Calculated properties

crystal, space group, system, functional, max. atomic spin moment m_s [μB]
KNa2CrO4, "I-42m, No. 121", "(100) face, d_slab = 14.4 Å", r2SCAN+rVV10, 0.846